Computed values

Cu3In (Pm-3m, No. 221)
functional: PBEsol
cell volume per atom: 13.7 Å^3/atom